{"formula": "(100)-oriented CaCoNiAs2 surface", "sg": "I-4m2, No. 119", "case": "6.0 Å thick film", "xc": "PBEsol", "surface energy [J/m²]": 1.2}
{"formula": "(0001)-oriented hexagonal GeO2 surface", "case": "9.5 Å thick film", "xc": "PBEsol", "ionization potential [eV]": 8.3}
{"formula": "LaPt3Si", "sg": "Pmm2, No. 25", "case": "Ga-on-Si substitution, 1-in-6 replacement", "xc": "r2SCAN", "lattice constant a [Å]": 4.142, "lattice constant b [Å]": 4.151, "lattice constant c [Å]": 5.484, "mean distance from the doped site to its 5 nearest neighbours [Å]": 2.465, "change in volume per atom [%]": 0.612}
{"formula": "TaNbN2", "sg": "Pmc21", "xc": "PET-OMAD-S (machine-learned potential)", "bulk modulus [GPa]": 232}
{"formula": "WMoTe4", "sg": "P-6m2", "case": "Fe substituting for W, 1 in 4", "xc": "rev-vdW-DF2", "lattice constant a [Å]": 3.546, "lattice constant c [Å]": 13.99, "mean distance from the doped site to its 6 nearest neighbours [Å]": 2.656, "change in volume per atom [%]": -0.024}
{"formula": "SnSi4C5", "sg": "Cm, No. 8", "case": "B-on-C substitution (site 5 of 5), 1-in-15 replacement", "xc": "r2SCAN", "remark": "doubtful: it includes the strain energy of another functional's geometry", "substitution energy [eV]": 2.0}
{"formula": "Ta2Nb3CN4", "sg": "Cm, No. 8", "xc": "PW91", "density of states within about 0.4 eV of the Fermi level [states/eV per atom]": 0.296}
{"formula": "GeSe2", "case": "2D slab", "xc": "PBE", "work function [eV]": 5.6}
{"formula": "(0001)-oriented Li5Sn2 surface", "sg": "R-3m, No. 166", "case": "13.2 Å thick film", "xc": "r2SCAN", "remark": "doubtful: it includes the strain energy of another functional's geometry", "surface energy [J/m²]": 0.8}
{"formula": "(0001)-oriented CrSn2 surface", "sg": "P6_422, No. 181", "case": "12.4 Å thick film", "xc": "LDA", "work function [eV]": 4.4}
{"formula": "Y2ClF", "case": "2D slab", "xc": "PBE", "work function [eV]": 3.9}
{"formula": "SrRuO3", "sg": "Imma, No. 74", "case": "K-on-Sr substitution, 1-in-6 replacement", "xc": "MACE-MPA-0 (machine-learned potential)", "substitution energy [eV]": 2.9}
{"formula": "Sn3S2Se4", "sg": "Cm, No. 8", "case": "2D slab, 2-layer", "xc": "HSE06@PBE", "theoretical smallest direct gap [eV]": 1.334}
{"formula": "(110)-oriented K2RbCl3 surface", "sg": "I4/mmm, No. 139", "case": "6.3 Å thick film", "xc": "PBEsol", "theoretical smallest direct gap [eV]": 4.892}
{"formula": "(010)-oriented RuWO5 surface", "sg": "Amm2, No. 38", "case": "3.9 Å thick film", "xc": "PBEsol", "remark": "doubtful", "density of states within about 0.2 eV of the Fermi level [states/eV per atom]": 0.244}
{"formula": "beta-Ag2Te", "sg": "P2_1/c, No. 14", "case": "Se-on-Te substitution, 1-in-8 replacement", "xc": "vdW-DF-cx", "theoretical gap between filled and empty levels [eV]": 0.000}
{"formula": "WMo4C5", "sg": "Amm2", "case": "(010) surface, 21.7 Å film", "xc": "r2SCAN", "density of states within about 0.2 eV of the Fermi level [states/eV per atom]": 0.278}
{"formula": "rhombohedral BiFeO3", "sg": "R3c, No. 161", "case": "Sn-on-Fe substitution, 1-in-6 replacement", "xc": "PBE", "remark": "doubtful: the moment doesn't fit the electron count, so bands are partly filled on this k-mesh", "net spin moment of the cell [μB]": 4.422, "largest spin moment on one atom [μB]": 3.708}
{"formula": "(111)-oriented L12 TiZn3 surface", "case": "4.5 Å thick film", "xc": "PET-OMat-S (machine-learned potential)", "surface energy [J/m²]": 1.2}
{"formula": "ferroelectric LiTaO3", "sg": "R3c, No. 161", "case": "neutral O vacancy defect, periodic cell with 40 atoms", "xc": "HSE06@PBE", "theoretical widest gap near the Fermi level [eV]": 3.925, "theoretical gap between filled and empty levels [eV]": 1.443, "experiment": "undoped LiTaO3 (R3c): band gap = 4.8 eV"}
{"formula": "Sn2GeSeTe2", "sg": "P3m1", "case": "(11-20) surface, 8.7 Å film", "xc": "PBEsol", "surface energy [J/m²]": 0.3}
{"formula": "SrCaZr2Al8", "sg": "R3m, No. 160", "case": "Ti-on-Zr substitution (next to 12 Al, 1 Ca and 3 Zr), 1-in-8 replacement", "xc": "PBEsol", "density of states within about 0.4 eV of the Fermi level [states/eV per atom]": 0.488}
{"formula": "In3GaP4", "sg": "P-43m", "case": "Zn substituting for Ga, 1 in 4", "xc": "MACE-MPA-0+D3(BJ) (machine-learned potential)", "substitution energy [eV]": 0.3}
{"formula": "Na2ReI6", "case": "2D slab", "xc": "r2SCAN", "largest spin moment on one atom [μB]": 2.516}
{"formula": "Cr", "case": "(001) film, about 10 Å thick, with Fe for the outermost Cr", "xc": "PBEsol", "remark": "doubtful", "mean distance to the nearest neighbour [Å]": 2.392, "height between the outermost atoms [Å]": 8.201, "distance from a replaced site to the nearest atom of the rest of the film [Å]": 2.359}
{"formula": "BiSb3Se6", "case": "Cd substituting for Sb (site 1 of 3) in a sheet, 1 in 6", "xc": "TPSS", "theoretical widest gap near the Fermi level [eV]": 0.702, "theoretical gap between filled and empty levels [eV]": 0.000}
{"formula": "(010)-oriented baddeleyite-type NbNO surface", "sg": "P2_1/c, No. 14", "case": "10.0 Å thick film", "xc": "RPBE", "remark": "doubtful: it includes the strain energy of another functional's geometry", "surface energy [J/m²]": 2.4}
{"formula": "InGa4As3Sb2", "sg": "Cm, No. 8", "xc": "MACE-MPA-0 (machine-learned potential)", "shear modulus (Hill average) [GPa]": 25.80, "Young's modulus (Hill average) [GPa]": 66.17, "highest zone-centre vibration of the computed cell [cm⁻¹]": 232.1, "energy of mixing from In5As3Sb2 and Ga5As3Sb2 in the Cm structure [meV/atom]": 1.300}
{"formula": "(111)-oriented L12 Fe3Ga surface", "case": "6.2 Å thick film", "xc": "PBEsol", "mean distance to the nearest neighbour [Å]": 2.486, "distance between the film's outermost nuclei [Å]": 4.571, "shortest distance between two atoms [Å]": 2.468}
{"formula": "(0001)-oriented GaAlO3 surface", "sg": "R-3, No. 148", "case": "13.3 Å thick film", "xc": "PET-OMAD-S+D3(BJ) (machine-learned potential)", "surface energy [J/m²]": 1.5}
{"formula": "(100)-oriented HfNi2Si2 surface", "sg": "I4/mmm, No. 139", "case": "5.6 Å thick film", "xc": "PBE", "density of states within about 0.2 eV of the Fermi level [states/eV per atom]": 0.773}
{"formula": "(0001)-oriented Tl6TeO6 surface", "sg": "R-3, No. 148", "case": "11.2 Å thick film", "xc": "PBE", "mean distance to the nearest neighbour [Å]": 2.165, "distance between the film's outermost nuclei [Å]": 11.69, "shortest distance between two atoms [Å]": 1.957}